DFT (r2SCAN) predicts that a (112)-oriented tetragonal Sr₄ThO₂(O₂)₄ surface (#87) (remark: perhaps lowered by a distortion) has a specific surface energy of 0.57 J/m^2.
r2SCAN+rVV10 predicts that the (101) surface of AuAlTe2 (I-42d) (remark: may be polar) has a specific surface energy of 0.43 J/m^2.
DFT (r2SCAN) gives a (101̄0)-oriented hexagonal Li₆Zn₄Si₃O₁₃ surface (#173) a specific surface energy of 0.95 J/m^2.
r2SCAN+U+rVV10 gives a (102̄)-oriented monoclinic CuNi₂(PO₄)₂ surface (#14) a specific surface energy of 1.21 J/m^2.
DFT (r2SCAN) gives a (102̄)-oriented monoclinic Y₂PdGa surface (#11) a specific surface energy of 1.16 J/m^2.
DFT (r2SCAN) gives a (110)-oriented monoclinic SrYMgTaO₆ surface (#4) (remark: may be polar) a specific surface energy of 1.45 J/m^2.
DFT (r2SCAN) gives a (103)-oriented orthorhombic Sc₃C₂ surface (#70) a specific surface energy of 1.24 J/m^2.
DFT (PBEsol) gives a (103)-oriented orthorhombic ScRh₅Al₇ surface (#44) a specific surface energy of 1.81 J/m^2.
DFT (r2SCAN) gives a (105)-oriented tetragonal V₆TcRu surface (#139) a specific surface energy of 3.36 J/m^2.
r2SCAN+rVV10 gives a (101)-oriented tetragonal LaB₂C₂ surface (#127) a specific surface energy of 1.93 J/m^2.
DFT (r2SCAN) predicts that a (112)-oriented tetragonal Sr₄GeTe₂ surface (#122) has a specific surface energy of 0.57 J/m^2.
r2SCAN+rVV10 predicts that a (112̄0)-oriented rhombohedral AlS surface (#160) has a specific surface energy of 1.01 J/m^2.
DFT (r2SCAN) gives a (130)-oriented orthorhombic Pr₂PdSn₆ surface (#65) a specific surface energy of 0.80 J/m^2.
DFT (r2SCAN) gives the (010) surface of YPd5Ag2Hg2 (Cmmm) a specific surface energy of 0.49 J/m^2.
DFT (r2SCAN) gives the (110) surface of Heusler Co2MnSi (Fm-3m) a specific surface energy of 2.41 J/m^2.
DFT (r2SCAN) gives a (001)-oriented t-Fe₃B surface (#82) a specific surface energy of 2.68 J/m^2.
DFT (r2SCAN) gives a (021)-oriented orthorhombic MgNi₂Pt₉Zn₄ surface (#47) a specific surface energy of 1.82 J/m^2.
DFT (r2SCAN) gives the (0001) surface of Zr2Nb2Mn3Fe3Si2 (P-6m2) a specific surface energy of 2.09 J/m^2.
DFT (r2SCAN) predicts that a (001)-oriented orthorhombic KHf₄Nb₂N₉ surface (#63) (remark: may be polar) has a specific surface energy of 0.71 J/m^2.
r2SCAN+rVV10 predicts that a (001)-oriented tetragonal PtTe surface (#129) has a specific surface energy of 0.41 J/m^2.
DFT (r2SCAN) gives a (001)-oriented tetragonal KNaTlGaF₆ surface (#131) a specific surface energy of 0.46 J/m^2.
DFT (r2SCAN) predicts that the (100) surface of Na2Sr2(O2)3 (I213) has a specific surface energy of 0.61 J/m^2.
r2SCAN+rVV10 gives the (112) surface of Y3RhC4 (Immm) a specific surface energy of 1.38 J/m^2.
r2SCAN+U gives the (10-1) surface of Na2Cu(SO4)2 (C2/m) a specific surface energy of 0.29 J/m^2.
r2SCAN+rVV10 predicts that a (101)-oriented tetragonal PbICl surface (#129) has a specific surface energy of 0.31 J/m^2.
DFT (r2SCAN) predicts that a (112̄0)-oriented CrSi2-type HfSn₂ surface has a specific surface energy of 1.18 J/m^2.
r2SCAN+rVV10 gives a (001)-oriented tetragonal KPb₁₄RuO₁₆ surface (#99) a specific surface energy of 0.18 J/m^2.
In experiments on SiC (phase not stated), the mean surface energy is 2.8 J/m² (ceramic). DFT (r2SCAN) predicts that a (0001)-oriented trigonal SiC surface (#164) has a specific surface energy of 3.37 J/m^2.
DFT (r2SCAN) gives the (01-12) surface of Al3O3N (R-3m) (remark: may be polar) a specific surface energy of 1.98 J/m^2.
DFT (r2SCAN) predicts that a (105)-oriented tetragonal CrTiN₂ surface (#141) has a specific surface energy of 2.01 J/m^2.
DFT (r2SCAN) gives a (102)-oriented tetragonal NaZn₂AlTe₄ surface (#82) a specific surface energy of 0.26 J/m^2.
DFT (r2SCAN) predicts that a (001)-oriented triclinic Sc₁₇RuTaMo₂O₃₆ surface (#1) has a specific surface energy of 0.84 J/m^2.